Computed values

According to harmonic transition-state theory on rev-vdW-DF2, AlH2(N(CH3)3)* decomposition to AlH2* and N(CH3)3* over Ir(111) (remark: this method missed its lab check on barriers) has a log10 k_fwd (s⁻¹) at 200 °C of -1.6, a log10 k_fwd (s⁻¹) at 300 °C of 1.1 and a log10 k_fwd (s⁻¹) at 400 °C of 2.9. At the harmonic transition-state theory on optB88-vdW//rev-vdW-DF2 level, the Mo(110) surface reaction step Al(CH3)3(s) + MoOCl3(s) → Al(CH3)3Cl(s) + MoOCl2(s), with (s) denoting an adsorbed surface species (remark: the same calculation in rev-vdW-DF2 missed its lab check on barriers; only an estimate, as no saddle converged) shows a common logarithm of the rate constant of the forward reaction in s⁻¹ per site, at 200 °C and unit coverages of 2.8, a common logarithm of the rate constant of the forward reaction in s⁻¹ per site, at 300 °C and unit coverages of 4.7 and a common logarithm of the rate constant of the forward reaction in s⁻¹ per site, at 400 °C and unit coverages of 6.1.